DFT results

According to r2SCAN meta-GGA, Ca2 Ga1 Si1 in Amm2 has a ΔEf of -0.60 eV per atom.
At the r2SCAN meta-GGA level, Nb1 Rh2 Zn1 in Fm-3m shows a ΔEf of -0.54 eV per atom.